First-principles data

When Sc4GeTe3 (C2/m) (spin-orbit: if heavy) is calculated with the bands' velocities (r²SCAN, with PBEsol's spin-orbit correction), the plasma energy in r2SCAN, with any correction for spin-orbit coupling is 3.14 eV.

We ran r²SCAN on Ca2Rh2Al (C2/c) (spin-orbit: if heavy) and found that its resistivity at 300 K of a square wire 8 nm wide in r2SCAN, with any correction for spin-orbit coupling is 44.6 μΩ cm.

When the (010) surface of CuGaTeS (Cc) is calculated with r²SCAN, the ionization potential is 5.18 eV.

We ran r²SCAN+rVV10 on Hf3Ir (I-42m) (spin-unpolarized) and found that its formation energy is -0.57 eV per atom.

When La5Sn4 (Cmce) is calculated with r²SCAN (remark: the magnetic order is undecided), the largest atomic moment is 0.12 μB, the magnetisation is 0.03 T and the size of the spin polarisation at Fermi level is 36 %.

When Ca3IrO6 (R-3) is calculated with r²SCAN, the net magnetic moment is 0.00 μB per atom.

When heazlewoodite-type trinickel diselenide is calculated with r²SCAN, the bulk modulus is 117 GPa.

When Cs2MnTe2 (Ibam) is calculated with HSE06, the computed least direct gap is 3.35 eV and the computed band gap with spin-orbit coupling is 3.03 eV.

When wurtzite AlP (P63mc) is calculated with r²SCAN, the formation energy is -0.74 eV per atom. In the lab, AlP (F-43m) shows a formation enthalpy of -160 kJ/mol.

When SrMn2F6 (P-31m) is calculated with r²SCAN+U, the computed least direct gap is 3.65 eV.

We ran r²SCAN on ZrTi3N4 (R-3m) and found that its volume is 10.1 Å³ per atom.

We ran r²SCAN+rVV10 on NaLiZnS2 (P3m1) and found that its volume is 17.9 Å³ per atom.